Crystal  Symmetry  Case  Functional  Result  experiment
Sr2Al3GaSe8  Pm  -  MACE-MPA-0 (machine-learned potential)  bulk modulus B_0 33 GPa  -
CaZnSiGeN4  I-4  -  r²SCAN50  theoretical energy band gap 6.59 eV  -
Mg2ScHg  I4/mmm  -  PBEsol  volume per atom 21.1 Å³ per atom  -
CuGaSe2  P4_2/m  -  HSE06  ΔH_f -0.53 eV per atom  CuGaSe2 (I-42d): formation enthalpy -316.6 kJ/mol
EuCo4Sb3  P4/mmm  -  PBEsol+U  net spin moment 0.90 μB/atom  -
Hf2Mo  C2/m  -  r2SCAN  density of states within about 0.2 eV of the Fermi energy 0.811 states/eV per atom  -
Zn7Ni  Fm-3m  -  SevenNet-0 (machine-learned potential)  longitudinal wave speed c_L in a polycrystal 3.812 km/s; isotropic aggregate V_S 1.098 km/s; θ_D^el 155.1 K  -
Sb2Te3  -  isolated sheet  HSE06@PBE  E_vac − E_VBM 5.05 eV  -
SrO  P63/mmc  +2% biaxial strain in the (11-20) plane  LDA  direction-averaged hole mass m_h (harmonic mean) 0.756 m₀; E(ε) − E(0) 7.979 meV/atom; average in-plane stress (tensile positive) 4.030 GPa  -
ZrHfPd2Si4  Pm  -  WC  density of states within about 0.2 eV of the Fermi energy 0.372 states/eV per atom  -
C4H9Cl2F3O3PTeSb  P2_1/c  -  r²SCAN+D3(BJ)  volumetric mass density 2.722 g/cm³; mean nearest-neighbour (NN) spacing 1.449 Å; c 11.97 Å; β (conventional cell) 117.1 °; average distance from the Te site to its 3 nearest neighbors 2.023 Å  -
TiCo6Al6  Immm  +2% biaxial strain in the (001) plane  PBEsol  volume per atom 12.8 Å³ per atom  -